First-principles data

Q: What does r2SCAN meta-GGA give for MgZnCd2S3Se [Cm]?
A: The volume per atom is 24.0 Å^3/atom.